Task: estimate the HSE06-D3(BJ)//r²SCAN+rVV10 result for the ligand transfer F* + Al(CH3)3 → CH3* + AlF(CH3)2, which hands CH3 to a top Zn atom (originally bonded to 4 F and 1 O) on fluorine-passivated wurtzite ZnO(10-10) with 11.9 fluorine atoms per nm² (1.34 nm² cell) (remark: not checked against measurements; the surface is metastable, as it has a lower form).
Answer: ΔE_min of the bound states found relative to the separated reactants -2.40 eV and reaction energy from the most strongly bound state found to the separated products 1.90 eV

Q: What does HSE06-D3(BJ)//r²SCAN+rVV10 give for the ligand transfer F* + AlCl(CH3)2 → Cl* + AlF(CH3)2, which hands Cl to the added Zr atom (originally bonded to 6 F; already with 1 Cl in place of as many F) on β-ZrF4(100) with one ZrF4 adunit (1.54 nm² cell) (remark: not checked against measurements)?
A: The ΔE_min of the bound states found relative to the separated reactants is -1.75 eV and the reaction energy from the most strongly bound state found to the separated products is 1.99 eV.

Task: estimate the rev-vdW-DF2//r²SCAN+rVV10 result for the ligand transfer F* + SiCl3(CH3) → Cl* + SiFCl2(CH3), which hands Cl to a top Al atom (originally bonded to 2 O and 2 F) on a-Al2O3 with 7.2 F/nm² (1.11 nm² cell) (remark: not checked against measurements; one patch of a glass that a learned potential made; the surface is metastable, as it has a lower form).
Answer: ΔE_min of the bound states found relative to the separated reactants -0.96 eV and reaction energy from the most strongly bound state found to the separated products 0.74 eV

Task: estimate the ωB97M-V//r²SCAN+rVV10 result for the ligand transfer F* + AlCl(CH3)2 → Cl* + AlF(CH3)2, which hands Cl to a top Ga atom (originally bonded to 3 F and 2 O) on fluorinated β-Ga2O3(010) with 11.6 F/nm² (1.37 nm² cell) (remark: not checked against measurements; the surface is metastable, as it has a lower form).
Answer: ΔE_min of the bound states found relative to the separated reactants -3.17 eV